{"compound": "BiNbSe4", "space_group": "Cm, monoclinic", "method": "PET-OMat-S (machine-learned potential)", "E_f [eV atom⁻¹]": -0.42}
{"compound": "AsNbPTa", "space_group": "Imm2, orthorhombic", "method": "WC", "average Fermi velocity [10⁵ m/s]": 3.383}